Calculations on vacancy-ordered double perovskite Rb2SnCl6 (Fm-3m) (-1.5% strain applied along the [110] axis) with DFT (PBEsol) yield an electron effective mass of 0.47 m₀. With SCAN, we obtain for ScInGaN3 (P3m1) an electron effective mass of 0.40 m₀. With revPBE, we obtain for CsNaHI (P4mm) an electron effective mass of 0.50 m₀. With PBE+D3(BJ), we obtain for MgZnCl4 (C2/m) (biaxially strained by +0.8% in the (100) plane) an electron effective mass of 0.47 m₀. With DFT (PBEsol), we obtain for Mg3ZnSi2O8 (R-3m) (+2.4% biaxial strain parallel to (0001), zero out-of-plane strain) an electron effective mass of 0.32 m₀. With DFT (PBE), we obtain for Sc7InN8 (C2/m) an electron effective mass of 0.29 m₀. Calculations on CdZnSSe (Pmm2) (at p = 1.5 GPa) with LDA (VWN) yield an electron effective mass of 0.09 m₀. With PBE+D4, we obtain for Zn2GaAl3O8 (Cm) (-4.5% biaxial strain in the (010) plane) an electron effective mass of 0.33 m₀. Calculations on In2GaAlAs4 (Pmm2) (-2.4% biaxial strain parallel to (100), zero out-of-plane strain) with PBE+D4 yield an electron effective mass of 0.05 m₀. Calculations on Ba3ZrTi2O9 (P4/mmm) (biaxially strained by +3% in the (100) plane) with r2SCAN meta-GGA yield an electron effective mass of 0.72 m₀. Calculations on In2GeSiO7 (Cm) (biaxially strained by +3.6% in the (001) plane) with r2SCAN meta-GGA yield an electron effective mass of 0.31 m₀. Calculations on Li3Te4TaO12 (P1) with DFT (PBE) yield an electron effective mass of 1.54 m₀. With r2SCAN meta-GGA, we obtain for ZrSnGe4Si2O16 (Cm) (-2.4% uniaxial strain along [001], other dimensions held) an electron effective mass of 0.36 m₀. Calculations on LiBiSn2O6 (R3) (at 2 GPa) with DFT (PBEsol) yield an electron effective mass of 0.93 m₀. Calculations on Bi4NO4I (C2/m) with DFT (PBEsol) yield an electron effective mass of 0.22 m₀. Calculations on NaCuTaNbO6 (R3) with DFT-LDA yield an electron effective mass of 0.83 m₀. With PBE+U, we obtain for La2Ag2Zr3O10 (I4/mmm) an electron effective mass of 0.62 m₀. Calculations on GeHfO4 (P-3m1) (P3m1 chemical order, 38% hetero-pairs) with r2SCAN meta-GGA yield an electron effective mass of 0.47 m₀. Calculations on Al5PAs4 (R3m) (lattice fixed to that of Ga5PAs4) with DFT-LDA yield an electron effective mass of 0.36 m₀. Calculations on Al2Zr2O7 (C2/m) with DFT (PBEsol) yield an electron effective mass of 1.11 m₀. With DFT-LDA, we obtain for Zn2Sc2S5 (P-3m1) an electron effective mass of 0.37 m₀. With DFT (PBEsol), we obtain for LaBiSc2O6 (P-3m1) an electron effective mass of 0.51 m₀. Calculations on Sc3AlN4 (P-6m2) with DFT (PBEsol) yield an electron effective mass of 0.45 m₀. With DFT (PBEsol), we obtain for a two-dimensional structure of Bi5SbTe9 (+1% equibiaxial in-plane strain) an electron effective mass of 0.09 m₀.